At the rev-vdW-DF2 level, the reaction Ru(dmpd)2* → Ru(CH3C(CH)CHC(CH2)CH3)(dmpd)* + H* on Ru(0001) precovered with 0.6 dmpd per nm² (1.59 nm² cell, dmpd: 2,4-dimethylpentadienyl) shows a C–H distance in the transition state, breaking bond of 1.54 Å, an imaginary frequency of the transition state (magnitude, rigid slab) of 774 1/cm, a transition-state net Bader charge of the adsorbate of -0.34 e and a ZPE difference between transition state and initial state of -0.14 eV.

According to rev-vdW-DF2, CH$_3$N(CH)CH$_2$* → CH$_3$N(CH)CH* + H* on Al/Ru-terminated RuAl(110) has a C–H distance in the transition state, breaking bond of 1.49 Å, an imaginary frequency of the transition state (magnitude, rigid slab) of 765 1/cm, a transition-state net Bader charge of the adsorbate of -0.94 e and a ZPE difference between transition state and initial state of -0.19 eV.